Compound & Space group & Functional & Result \\
\hline
LiScGeS3 & P21/m & r²SCAN+rVV10 & energy cost of exfoliation per unit area (ΔE$_{exf}$) 30.1 meV/Å^2; E$_{exf}$ 56 meV/atom; depth of the monolayer valence band maximum below the vacuum level 5.40 eV; monolayer electron affinity χ 3.70 eV \\
PdSe$_2$ & P2$_1$/c & r²SCAN+rVV10 & energy cost of exfoliation per unit area (ΔE$_{exf}$) 26.7 meV/Å^2; E$_{exf}$ 150 meV/atom; depth of the monolayer valence band maximum below the vacuum level 5.61 eV; monolayer electron affinity χ 4.00 eV \\
V$_3$Te$_4$Se$_2$ & C2/m & r²SCAN+rVV10 & energy cost of exfoliation per unit area (ΔE$_{exf}$) 26.6 meV/Å^2; E$_{exf}$ 105 meV/atom; interlayer binding energy for an energetically more favourable stacking 27.3 meV/Å^2; monolayer DOS at E$_F$ 0.43 per eV per atom; work function of the layer 5.07 eV \\
HfSiTe4 & Cmc21 & r²SCAN+rVV10 & energy cost of exfoliation per unit area (ΔE$_{exf}$) 23.0 meV/Å^2; E$_{exf}$ 83 meV/atom; depth of the monolayer valence band maximum below the vacuum level 4.93 eV; monolayer electron affinity χ 3.90 eV \\
ZnNi$_2$Te$_3$ & P2$_1$/m & r²SCAN+rVV10 & energy cost of exfoliation per unit area (ΔE$_{exf}$) 25.1 meV/Å^2; E$_{exf}$ 80 meV/atom; monolayer DOS at E$_F$ 0.62 per eV per atom; work function of the layer 4.54 eV; out-of-plane distance between a layer's outermost nuclei 5.09 Å \\
ordered Sr$_{1.5}$Ca$_{0.5}$Pd & C2/m & r²SCAN+rVV10 & energy cost of exfoliation per unit area (ΔE$_{exf}$) 46.3 meV/Å^2; E$_{exf}$ 210 meV/atom; monolayer DOS at E$_F$ 0.63 per eV per atom; work function of the layer 2.80 eV; out-of-plane distance between a layer's outermost nuclei 5.15 Å \\
CrTa$_2$Te$_6$ & P-1 & r²SCAN+rVV10 & energy cost of exfoliation per unit area (ΔE$_{exf}$) 21.2 meV/Å^2; E$_{exf}$ 85 meV/atom; interlayer binding energy for an energetically more favourable stacking 21.9 meV/Å^2; monolayer DOS at E$_F$ 0.15 per eV per atom; valence–conduction band overlap in the monolayer 0.16 eV \\
Mg$_3$Si$_2$O$_5$(OH)$_4$ & P31m & r²SCAN+rVV10 & energy cost of exfoliation per unit area (ΔE$_{exf}$) 36.6 meV/Å^2; E$_{exf}$ 49 meV/atom; E$_{exf}$ (unrelaxed layer) 49.2 meV/Å^2; vacuum potential jump across the isolated layer 3.76 eV; out-of-plane distance between a layer's outermost nuclei 5.25 Å \\